the reaction HF* → F* + H* on Mo/Si-terminated tetragonal MoSi2(110) was studied in optB88-vdW//rev-vdW-DF2 (remark: not checked against measurements), where its reaction energy relative to isolated adsorbed species, without coadsorbate interactions equals -1.01 eV.

the reaction Ir(MeCp)(chd)(g) + 63/2 H2O2(g) → Ir(s) + 12 CO2(g) + 39 H2O(g) (chd: 1,3-cyclohexadiene) was studied in CCSD(T) with measured sublimation enthalpies, where its ΔH(298 K) of reaction equals -104.78 eV.

Within r²SCAN+rVV10, the clean AlN(101̄0) surface after uptake of 19.4 F atoms/nm² (0.93 nm² supercell) (remark: a rebuilt layer, which a real surface needn't reach) is found to have an average Bader atomic charge before the modification, for lifted surface Al bonded to 4 of the added F of 2.43 e and a mean net Bader charge after modification, lifted surface Al atoms bonded to 4 added F atoms of 2.61 e.

HCl adsorbed on bare WC(0001), ending in W (coverage 1.14 per nm², intact) was studied in r²SCAN+rVV10 (remark: this method missed its lab check; at best metastable, as a reacted form is lower in r2SCAN+rVV10), where its E_ads (negative for stable adsorption) equals -0.41 eV.

Within rev-vdW-DF2, SiH₄ on acac-precovered Ru(0001) (2.5 acac/nm²) (1.59 nm² cell, acac: acetylacetonate) (remark: an adsorbed state may be short-lived; only a state on top of the layer, and a chemisorbed one may have been missed; it may split as it lands) is found to have a d_Si–H of the adsorbed species of 1.49 Å.

Ru on Ti's site in amorphous TiB2 (mean over sites) was studied in RPBE on r²SCAN geometries (remark: not checked against measurements; a learned potential made the glass), where its formation energy of the substitutional atom, bulk Ru and Ti references equals 1.09 eV.

Within r2SCAN meta-GGA, self-trapped holes (a peroxide at charge +2) in amorphous In-Zn oxide (In:Zn = 1:3) (on atoms within a few Å of an O site at the top of the valence band, originally bonded to Zn at 1.93 Å, Zn at 2.03 Å, In at 2.09 Å, Fermi level at the conduction band minimum, against the perfect film) (remark: a learned potential made the glass; not checked against measurements, and a related check on crystals missed; one site in one model) is found to have a formation energy at charge +2 of 1.23 eV.

Within rev-vdW-DF2, cyclo-C(CHCH₂)CHCHCHCHCH_ads at the Mo(321) surface (remark: this method missed its lab check) is found to have an adsorption energy (negative values indicate binding) of -3.92 eV and a formation energy (reference species: CH₄(g), H₂(g)) of 4.98 eV.

the reaction TiCpCl2* → TiCl2* + (Cp)* on Si-terminated C54-TiSi2(111) was studied in rev-vdW-DF2 (remark: this method missed its lab check; the saddle is mainly another motion than the bond's breaking), where its activation energy (Ea) relative to the adsorbed reactant state equals 1.05 eV.

Within RPBE, tetragonal LuNi₂Si₂ in No. 139 (remark: not checked against measurements) is found to have a combined area of the spin-up and spin-down Fermi surfaces of 30.6 Å⁻², a ⟨vF⟩ of 5.03 ×10⁵ m/s and a density of states at the Fermi level of 0.680 states/(eV atom).

Within rev-vdW-DF2, SiClF* -> SiF* + Cl* on RhSi(011) with the MnP structure, Si-terminated, in the b < a < c setting is found to have a silicon-chlorine distance in the activated complex (bond being broken) of 3.46 Å, a magnitude of the imaginary vibrational wavenumber at the saddle point, slab kept rigid of 112 cm^-1, a net charge on the adsorbate at the saddle point (Bader partitioning) of -0.03 e and a zero-point vibrational energy correction to the forward reaction barrier of -0.02 eV.

In_Ga in corundum-type Ga₂O₃ (defect charge q = 0, n_def = 1 × 10^20 cm^-3, orientation-averaged) was studied in HSE06 (partly with r²SCAN force constants) + T-matrix and Boltzmann transport (remark: the same calculation in r2SCAN missed its lab check), where its kL (T = 300 K, boundary scattering length 20 nm) equals 5.51 W/(m·K), its kL (T = 300 K, boundary scattering length 100 nm) equals 8.29 W/(m·K) and its kL (T = 300 K, boundary scattering length 1000 nm) equals 11.9 W/(m·K).